{"formula": "MgZn3Se4", "sg": "P-43m", "case": "B on Mg's site, an ordered alloy", "xc": "DD-RSH-CAM", "nearest-neighbour B–Se distance, charge state +1 [angstrom]": 2.11, "B dopant offset from the lattice site at q = +1 [angstrom]": 0.04, "nearest-neighbour B–Zn distance, charge state -1 [angstrom]": 2.08, "B dopant offset from the lattice site at q = -1 [angstrom]": 1.22}